{"compound": "ScAl7N8", "space_group": "Cm", "system": "Al vacancy, site 2a at 0.51 0 0.01", "method": "HSE", "remark": "further charges may be stable", "ZPL energy for electron capture by the -2 charge state [eV]": 2.60, "relaxation energy for electron capture in charge state -2 [eV]": 0.65, "mean phonon energy Eph for capture of an electron by the -2 charge state [meV]": 76, "S (Huang–Rhys, lower bound) for e⁻ capture at q = -2": 8.5, "classical energy barrier to non-radiative electron capture by the defect in charge state -2 [eV]": 1.48, "free-to-bound emission peak (radiative electron capture, initial q = -2) [eV]": 1.95}
{"compound": "chalcopyrite CuGaSe2", "system": "gallium self-interstitial (Ga_{i})", "method": "r²SCAN with HSE06 band edges", "number of singly occupied orbitals in the +2 charge state": 1, "number of singly occupied orbitals in the +1 charge state": 0.00}
{"compound": "monoclinic HfO2", "space_group": "P2_1/c", "system": "calcium–fluorine complex (CaHf–FO)", "method": "r²SCAN", "remark": "the host may rearrange around Ca_Hf–F_O(+1)", "metastable (0/+1) thermodynamic transition level above the valence band edge [eV]": 0.22}
{"compound": "As4Ba3Mg2(010) surface", "space_group": "C2/m", "system": "terminated by As4Ba3Mg2 over As4Ba3Mg2", "method": "r²SCAN+rVV10", "mean tensile surface stress (τ11 + τ22)/2 [N/m]": 0.2}
{"compound": "ZnBe2Se3", "space_group": "Cc", "system": "F on Se's site, site 4a at 0.14 0.1 0.39", "method": "r²SCAN with HSE06 band edges", "ZPL energy for electron capture by the 0 charge state [eV]": 1.83, "relaxation energy for electron capture in charge state 0 [eV]": 1.09, "mean phonon energy Eph for capture of an electron by the 0 charge state [meV]": 22, "S (Huang–Rhys, lower bound) for e⁻ capture at q = 0": 49.0, "classical energy barrier to non-radiative electron capture by the defect in charge state 0 [eV]": 0.12, "free-to-bound emission peak (radiative electron capture, initial q = 0) [eV]": 0.74}
{"compound": "CP2V4", "space_group": "P-62m", "method": "r²SCAN", "enthalpy of formation [eV per atom]": -0.85}
{"compound": "AgMoO6P(010) surface", "space_group": "P2_1/c", "system": "terminated by Ag over O and AgO", "method": "r²SCAN", "E − E_VBM of occupied surface states [eV]": 0.17, "offset of the empty surface band minimum below the bulk CBM [eV]": 0.40, "mean tensile surface stress (τ11 + τ22)/2 [N/m]": 0.1}
{"compound": "GeKNdS4(10-4) surface", "space_group": "P2_1", "system": "terminated by K (out of K2Nd2Ge2) over S, a half layer of K2Nd2Ge2, 3 S, S, 3 S, KNd2Ge2 (out of K2Nd2Ge2) and 3 S", "method": "r²SCAN+rVV10", "out-of-plane displacement of outer potassium atoms (positive away from the slab centre) [Å]": -0.19}